With r2SCAN, we obtain for an O atom (bonded to 2 In and 1 Ga; 3.35 Å from the defect) at interstitial H (charge -1; as a hydroxyl; nearest metals Zn at 2.4 Å, Ga at 2.5 Å, In at 2.6 Å, In at 2.7 Å and In at 2.8 Å) in amorphous In-Ga-Zn oxide (In:Ga:Zn = 5:1:3) (remark: not checked against measurements; a learned potential made the glass; metals trap two of the electrons, and in HSE06 such forms are almost never as stable as charge +1; without the cell's charged background, about 0.2 eV higher per unit of positive charge; with the core hole its sign may differ) an initial-state ΔBE(O 1s) vs. the O mean in the defect-free film of 0.01 eV and a change in the atom's initial-state O 1s binding energy on introducing the defect of 0.03 eV.
With unimolecular rate theory on r2SCAN-D4//PBE0-D3(BJ), we obtain for gaseous Nb(CH3)3Cl2 (10 Pa in 100 Pa of N2) (remark: the same calculation in ωB97M-V missed its lab check on main-group rates; faster routes may be missing) a log10 of the upper limit to the total single-step unimolecular decomposition rate in s⁻¹ at 100 °C of -6.6, a log10 of the upper limit to the total single-step unimolecular decomposition rate in s⁻¹ at 200 °C of -1.4, a log10 of the upper limit to the total single-step unimolecular decomposition rate in s⁻¹ at 300 °C of 2.1, a log10 of the upper limit to the total single-step unimolecular decomposition rate in s⁻¹ at 400 °C of 4.1 and a lower bound on the temperature at which the total one-step unimolecular decomposition rate reaches 0.01 s⁻¹ of 185 °C.
Calculations on detachment of acac from BH2 in BH2OC(CH3)(CHC(CH3)(O))* on Rh(211), with both fragments remaining adsorbed (acac: acetylacetonate) with r2SCAN+rVV10//rev-vdW-DF2 (remark: not checked against measurements; the slab's lower magnetic state isn't used) yield a reaction energy with each species adsorbed separately of 0.04 eV.
Calculations on a free-standing 1.78 nm thick (111) film of Ir [Fm-3m] (8 atomic layers, with 7.8 O atoms/nm² adsorbed in an ordered layer on the top face, 300 K, current along [10-1]) with PBEsol + non-self-consistent spin-orbit coupling on rescaled r2SCAN geometries (remark: not checked against measurements) yield a G_ball/W of 29.0 G₀/nm, a ballistic conductance per unit area of 1.27 ×10¹⁵ S/m², a (G_bal/A)/(G_bal/A)_bulk of 0.653, a conductivity ratio σ/σ_bulk assuming equal, constant relaxation times of 0.440 and a G_bal/G_bal,clean along the same crystal direction of 0.768.
Calculations on the gas-phase dissociative electron attachment e⁻ + Si(OH)(OtBu) → Si(OtBu) + OH⁻ with ωB97M-V//ωB97X-D3(BJ) (remark: not checked against measurements) yield a thermochemical threshold at 0 K of 3.66 eV.
With DD-r2SCAN, we obtain for a pair made of a Ti-for-Hf substitution and an O-site vacancy in polar orthorhombic hafnium oxide [Pca21, #29] (most stable configuration of each charge state) (remark: its two charges lie on unlike sites or axes; not checked against measurements) an E(+/-) - E_VBM of 4.67 eV, a pressure coefficient of ε(+1/-1) − EV of 1 meV/GPa and a pressure coefficient of the depth of the (+1/-1) charge transition level below the conduction band edge of 10 meV/GPa.
With r2SCAN+rVV10, we obtain for polar orthorhombic (Pca21) HfO2 with Ba on 6.25% of the cation sites and Mo on 6.25% of the cation sites (cell and ions relaxed to zero stress, single Hf28Ba2Mo2O64 SQS cell, single-domain state, 1 along the long axis, 3 along P measured from the fluorite phase) (remark: not checked against measurements) a stiffness tensor element c11 of 250 GPa, a stiffness tensor element c22 of 343 GPa, a stiffness tensor element c33 of 341 GPa, a stiffness tensor element c23 of 120 GPa, a stiffness tensor element c13 of 75 GPa and a stiffness tensor element c12 of 103 GPa.
Calculations on the reaction N-H* + N-SiH2I* → (N)2SiH2* + HI (later ligand exchange; following N-H* + SiH2I2 → N-SiH2I* + HI; the grafted Si is bonded to one NH of the surface) on NH2/NH-terminated β-Si3N4(0001) (6.0 NH2 nm⁻², 6.0 NH nm⁻²) (slab model with a 1.50 nm² lateral cell) with RPBE//r2SCAN+rVV10 (remark: not checked against measurements) yield an energy change of reaction, final state = separated products of 0.99 eV, a reaction energy to the adsorbed products, before desorption of 0.52 eV and an energy needed to release the adsorbed product into the gas phase of 0.47 eV.
Calculations on a slab model of the tetragonal Hf0.5Zr0.5O2 (112) surface (P42/nmc, free-standing, 8 cation layers) (indexed on a 3.6 × 3.6 × 5.2 Å cell, Hf and Zr in alternate planes, with 1 × (3 O replaced by 2 N) on each face per 37 Å² cell) with r2SCAN+rVV10 (remark: not checked against measurements; it may have no barrier to the lower form; only metastable) yield an average M–N_3c bond length at the lower-vacuum-level surface of 2.13 Å, an average net charge from Bader partitioning for nitrogen bonded to 3 cations at the surface with the lower vacuum energy level of -1.75 e, an average M–O_3c bond length at the lower-vacuum-level surface of 2.11 Å, an average net charge from Bader partitioning for oxygen bonded to 3 cations at the surface with the lower vacuum energy level of -1.32 e, an average M–O_4c bond length at the lower-vacuum-level surface of 2.25 Å and an average net charge from Bader partitioning for oxygen bonded to 4 cations at the surface with the lower vacuum energy level of -1.35 e.
With scalar-relativistic Hartree-Fock, we obtain for the Se–Ta pair (neutral atoms, isolated) (lowest electronic state found, unrestricted calculation) (remark: unlike r2SCAN's) a net number of unpaired spins at a separation of 1.2 Å of 5, a net number of unpaired spins at a separation of 1.3 Å of 5, a net number of unpaired spins at a separation of 1.5 Å of 3, a net number of unpaired spins at a separation of 1.6 Å of 3, a net number of unpaired spins at a separation of 1.8 Å of 3 and a net number of unpaired spins at a separation of 2 Å of 3.
With rev-vdW-DF2, we obtain for Pt(CH3)2(CO)2/PtSi(011), Si-terminated, axes b < a < c a closest Pt(ads)–Si(surf) contact of 2.36 Å, a closest C(ads)–Si(surf) contact of 2.02 Å, a maximum Pt-C bond length within the adsorbate of 2.18 Å and a maximum C-O bond length within the adsorbate of 1.19 Å.
Calculations on wz-AlN:Zn,Ti with 16.7% Zn and 16.7% Ti as percentages of all cation sites ((0001) film, +2% epitaxial strain, one Al32Zn8Ti8N48 SQS supercell) with LDA (remark: not checked against measurements) yield an open-circuit longitudinal sound velocity along the c axis of 8.37 km s⁻¹.
Calculations on an F atom (bonded to Al of the surface; accepting an H bond from F, accepting 2 H bonds from N) of reacted F2 (split into HF (with H from the slab, with no bond to the surface) and F (on Al)) on (3NH2 + NH3)/AlN(0001) with one adsorbate on each top-layer Al (coverage 1.00 × 10¹⁴ cm⁻²) with r2SCAN ΔSCF on r2SCAN+rVV10 geometries (remark: its lab check passed, but had no case like this; the slab has an unscreened polarization field; the slab's own field lowers the top's lines by roughly 0.55 eV against the substrate's; other products may be lower) yield a F 1s binding energy (referenced to the vacuum level of the adsorbate-free surface, calibrated to one measured line) of 689.65 eV.
With r2SCAN-D4/SMD//B3LYP-D4, we obtain for the aqueous reaction CH3C(O)OOH + SiHF2(SiH3) → CH3COOH + SiF2(OH)(SiH3) (undissociated molecules at 1 mol/L in pure water, no explicit solvent) (remark: checked against only a few measurements) a G(products) − G(reactants) at 25 °C of -445.9 kJ/mol.
Calculations on a C atom (in C2H6Al; bonded to 3 H and Al; C-Al 1.96 Å) of reacted AlMe2Cl (split into C2H6Al (on O) and Cl (on Zn)) on hydroxylated w-ZnO(0001) with a bridging OH coverage of 5.6 nm⁻² (coverage 0.92 × 10¹⁴ cm⁻²) with HSE06 ΔSCF on r2SCAN+rVV10 geometries (remark: its lab check passed, but had no case like this; the slab has an unscreened polarization field; the slab's own field lowers the top's lines by roughly 0.2 eV against the substrate's; other products may be lower) yield a C 1s binding energy (referenced to the vacuum level of the adsorbate-free surface, calibrated to one measured line) of 286.29 eV.
With RPBE on r2SCAN+rVV10 geometries, we obtain for a short-circuited metal-ferroelectric-metal stack of orthorhombic Pca2_1 Hf0.5Zr0.5O2(001) with VO2-terminated SrVO3(001) on both sides (8 cation planes thick, ordered alloy, cubic perovskite SrVO3 strained to fit the film, abrupt single-domain model, polarization counted from cubic fluorite) (remark: the same calculation in HSE06 missed its lab check; the electrode is strained by up to 6.8%; an electrode reconstructed; sensitive to spin) an electron barrier height for polarization directed away from the interface of 2.39 eV, a conduction-band offset from the electrode Fermi level (P toward the interface) of 2.47 eV, a hole SBH at the interface on the tail side of the polarization vector of 1.76 eV and a hole barrier height for polarization directed toward the interface of 1.69 eV.